HSE06 on r2SCAN geometries predicts that an In atom (neighbours O at 2.16, 2.20, 2.21, 2.24, 2.32 and 2.34 Å; nearest metal Ga at 3.06 Å; 2.68 Å from the defect) at an O vacancy with one H 3.7 Å away (charge 0; as H on metal; the missing O was bonded to 1 In and 2 Ga; the metals nearest to the vacant site are In at 1.7 Å, Ga at 1.8 Å, In at 2.7 Å, Ga at 2.8 Å and Ga at 3.2 Å) in amorphous indium gallium zinc oxide with an atomic ratio of In:Ga:Zn = 1:2:1 (remark: not checked against measurements; a learned potential made the glass; it may ionize in a larger cell; this method's Ga and In couplings were 30 to 70% too small in two measured radicals; the isotropic part lacks core polarization; this form is never the stable one in HSE06) has an isotropic ¹¹⁵In hyperfine coupling of 144 MHz, a principal ¹¹⁵In hyperfine value (smallest in size) of 143 MHz, a principal ¹¹⁵In hyperfine value (middle in size) of 143 MHz and a principal ¹¹⁵In hyperfine value (largest in size) of 145 MHz.
HSE06 on r2SCAN geometries gives the metal with the most spin at an O vacancy (charge +1) in amorphous indium gallium zinc oxide with an atomic ratio of In:Ga:Zn = 5:1:6 (remark: not checked against measurements; a learned potential made the glass; this method's Ga and In couplings were 30 to 70% too small in two measured radicals; the isotropic part lacks core polarization; such forms are almost never the stable ones; most sites may ionize in a larger cell; some sites aren't minima in HSE06; some sites have a separate and much higher structure than the next lower charge's) an isotropic ¹¹⁵In hyperfine coupling (mean over 11 sites where that is In) of 2939 MHz, an isotropic ¹¹⁵In hyperfine coupling (lowest of 11 sites where that is In) of 1511 MHz, an isotropic ¹¹⁵In hyperfine coupling (highest of 11 sites where that is In) of 4762 MHz, a scatter (1σ) of the isotropic ¹¹⁵In hyperfine coupling (over 11 sites where that is In) of 965 MHz and an isotropic ¹¹⁵In hyperfine coupling (mean over the 7 sites where it's bonded to 4 O) of 2463 MHz.